DFT results

r2SCAN+rVV10 run on Al(111) with 0.9 H per nm² on its terrace, etch step *Al + *H → AlH(g) (the Al is an adatom, and takes H from the terrace), 1.10 nm² cell (remark: the saddle may be that of another motion) finished: aluminum-hydrogen distance in the transition-state geometry, for the bond that forms = 3.59 Å, length of the shortest of 3 scissile Al-H bonds in the transition-state geometry = 1.66 Å, length of the longest of 3 scissile Al-H bonds in the transition-state geometry = 2.86 Å, lower bound on the imaginary frequency of the first-order saddle point = 393 cm⁻¹
r2SCAN+rVV10 run on bare Ir(111) facet, reaction AlHMe2 → AlMe2* + H* (dissociative adsorption), in-plane supercell area 1.02 nm² (remark: the saddle covers only a later part of the step; the saddle may be that of another motion) finished: R(Al-H) in the transition-state geometry, bond broken = 2.00 Å, minimum possible magnitude of the imaginary frequency at the saddle point = 106 cm⁻¹